First-principles data

## trigonal Al3AsSb2 [P3m1, No. 156]
PET-MAD-S 1.6+D3(BJ) (machine-learned potential) results
shear modulus (Hill average): 30.68 GPa
Young's modulus (Hill average): 77.94 GPa
elastic constant C11: 100.5 GPa
elastic constant C12: 36.41 GPa
elastic constant C13: 29.97 GPa
elastic constant C33: 115.8 GPa

## monoclinic Ba2Sr2Sn3Si5 [Cm, No. 8]
MACE-MPA-0 (machine-learned potential) results
shear modulus (Hill average): 22.18 GPa
Young's modulus (Hill average): 57.12 GPa
Poisson's ratio (Hill average): 0.287
longitudinal speed of sound in a polycrystal: 4.002 km/s
transverse speed of sound in a polycrystal: 2.186 km/s
elastic Debye temperature: 238.4 K

## rhombohedral PbCdSeTe [R3m, No. 160]
rVV10 results
shear modulus (Hill average): 4.20 GPa
Young's modulus (Hill average): 11.86 GPa
elastic constant C11: 37.63 GPa
elastic constant C12: 20.18 GPa
elastic constant C13: 16.39 GPa

## TeMoO6 [P4mm]
GGA-PBEsol results
shear modulus (Hill average): 109.8 GPa
Young's modulus (Hill average): 273.9 GPa
elastic constant C11: 347.2 GPa
elastic constant C12: 203.2 GPa
elastic constant C13: 42.87 GPa
elastic constant C33: 369.4 GPa